Within GW (G0W0@HSE06), Al₂Cl₂SSe [Pm] (uniaxial strain ε = -1.2% along [010]) is found to have a calculated minimum direct energy gap of 6.023 eV and a median energy of optical transitions of 10.05 eV.

Within HSE06, Ag₅O₄SSb [P4/nmm] (lattice fixed to that of Ag₅SbO₄Se) is found to have a calculated minimum direct energy gap of 1.337 eV.

Mg2Ti2Ir2InAl [P-4m2] (+0.5% biaxial strain in the (001) plane) was studied in PBEsol, where its calculated minimum direct energy gap equals 0.977 eV.

Within WC, Sc₂Se₃ (scandium(III) selenide) [R-3] is found to have a calculated minimum direct energy gap of 1.111 eV. When Sc2Se3 (Fddd) is measured, the band gap is 2.13 eV.

F₆GeIn₂ [C2/m] was studied in PBEsol+U, where its calculated minimum direct energy gap equals 2.766 eV.

Within HSE06, HfO [I41md] (remark: doubtful) is found to have a calculated minimum direct energy gap of 2.002 eV.

Within evGW0@r²SCAN, Ge2SeTe [Pmn21] (+1.2% biaxial strain in the (010) plane) is found to have a calculated minimum direct energy gap of 1.105 eV.

Within HSE06, MgSnF6 [R-3] is found to have a calculated minimum direct energy gap of 7.621 eV, a G_VRH of 27.75 GPa, a VRH Young's modulus of 53.63 GPa, an elastic stiffness coefficient c11 of 49.18 GPa, an elastic stiffness coefficient c12 of -22.31 GPa and an elastic stiffness coefficient c13 of 13.07 GPa.

Within HSE06, Li₄S₄Zr [I-42m] is found to have a calculated minimum direct energy gap of 4.371 eV and an orientationally averaged effective hole mass (harmonic average) of 1.573 m_e.

Ag₂HfO₆S [Fm-3m] was studied in QSGW, where its calculated minimum direct energy gap equals 4.785 eV.

Within GW (G0W0@HSE06), Li8ZrSnO8 [Amm2] is found to have a calculated minimum direct energy gap of 6.341 eV.

COS [R3m] was studied in LDA, where its calculated minimum direct energy gap equals 4.428 eV.